GGA-PBEsol gives YRu2Cu3 (P6/mmm, no. 191) a wavenumber of the lowest-lying optical phonon at the Brillouin zone centre (negative if imaginary) of 27.82 cm-1.